Simulation summary

PdTl2Cl6 in Fm-3m / DFT-r2SCAN / direction-averaged hole mass m_h (harmonic mean): 1.997 m_e
SnPt4Ge3Se4 in P1 / DFT-PBEsol (remark: doubtful: the gap is so narrow that the bands may be inverted) / direction-averaged hole mass m_h (harmonic mean): 0.292 m_e
In2BaTe4 in P4/nbm / r2SCAN+D3(BJ)-ATM / direction-averaged hole mass m_h (harmonic mean): 0.327 m_e
Li2H6SO3 in Amm2 / r2SCAN+D3(BJ) (remark: doubtful) / direction-averaged hole mass m_h (harmonic mean): 1.294 m_e